DFT results

## tetragonal GaCrNbO6 (#102)
r²SCAN+U results
closest Cr–O contact distance: 1.89 Å
closest Ga–O contact distance: 1.95 Å
closest Nb–O contact distance: 1.95 Å

## triclinic GaTi5Se8 (#1)
r2SCAN results
closest Ti–Se contact distance: 2.48 Å
closest Ga–Se contact distance: 2.78 Å

## tetragonal Ni7GaBi2As2 (#139)
r2SCAN results
closest Ni–As contact distance: 2.30 Å
closest Ni–Ga contact distance: 2.50 Å
minimum Ni–Ni interatomic distance: 2.50 Å
closest Ni–Bi contact distance: 2.64 Å

## ScZrCu2 (Cmcm)
r2SCAN results
minimum Cu–Cu interatomic distance: 2.67 Å
closest Sc–Cu contact distance: 2.68 Å
closest Zr–Cu contact distance: 2.77 Å

## tetragonal ordered MgIn0.25Ga3.75 (#123)
r2SCAN results
minimum Ga–Ga interatomic distance: 2.92 Å
closest In–Ga contact distance: 2.92 Å
closest Mg–Ga contact distance: 2.92 Å

## orthorhombic ordered Sc3.5In1.5N (#65)
r2SCAN results
closest Sc–N contact distance: 2.20 Å
closest Sc–In contact distance: 3.06 Å

## triclinic C22H26Cd2N8O18 (#2)
r²SCAN+rVV10 results
closest Cd–O contact distance: 2.29 Å

## tetragonal TaNbS (#129)
r2SCAN results
closest Nb–S contact distance: 2.53 Å
closest Ta–S contact distance: 2.67 Å